DFT results

Q: What does r2SCAN+U give for UMo₂O₈ (Pban, #50)?
A: The unsigned on-site spin magnetic moment (U, w/ SOC) is 0.85 Bohr magnetons and the unsigned on-site spin magnetic moment (Mo, w/ SOC) is 0.19 Bohr magnetons.

Q: What does r²SCAN give for Tl₂Mn₃S₆ (C2/m, #12)?
A: The unsigned on-site spin magnetic moment (Mn, w/ SOC) is 3.60 Bohr magnetons and the total spin moment (SOC included) is 10.98 μB per formula unit.

Q: What does r²SCAN give for TiAuSn (P63mc)?
A: The unsigned on-site spin magnetic moment (Ti, w/ SOC) is 1.06 Bohr magnetons.

Task: estimate the r²SCAN result for CdMnSnS4 (Imma).
Answer: unsigned on-site spin magnetic moment (Mn, w/ SOC) 4.33 Bohr magnetons

Q: What does r2SCAN+U give for MnSnWO₆ (P-31c, #163)?
A: The unsigned on-site spin magnetic moment (Mn, w/ SOC) is 4.33 Bohr magnetons.

Task: estimate the r²SCAN result for Hf3Co4P4 (Immm).
Answer: unsigned on-site spin magnetic moment (Co, w/ SOC) 0.42 Bohr magnetons

Q: What does r²SCAN give for Y₂CrPt₄Ge₃ (P-4m2, #115)?
A: The unsigned on-site spin magnetic moment (Cr, w/ SOC) is 3.12 Bohr magnetons.

Q: What does r2SCAN+rVV10 give for RbNa₂NpI₆ (R3, #146)?
A: The unsigned on-site spin magnetic moment (Np, w/ SOC) is 3.73 Bohr magnetons and the total spin moment (SOC included) is 3.89 μB per formula unit.

Task: estimate the r²SCAN result for MnAu2Zn (P4/mmm).
Answer: unsigned on-site spin magnetic moment (Mn, w/ SOC) 4.15 Bohr magnetons

Task: estimate the r2SCAN+rVV10 result for NaTlTcBr₆ (P-31c, #163).
Answer: unsigned on-site spin magnetic moment (Tc, w/ SOC) 2.18 Bohr magnetons

Task: estimate the r2SCAN+rVV10 result for Pb2Cu2Br7 (C2/m).
Answer: unsigned on-site spin magnetic moment (Cu, w/ SOC) 0.30 Bohr magnetons

Task: estimate the r²SCAN result for EuIrIn₄ (Pmma, #51).
Answer: unsigned on-site spin magnetic moment (Eu, w/ SOC) 6.78 Bohr magnetons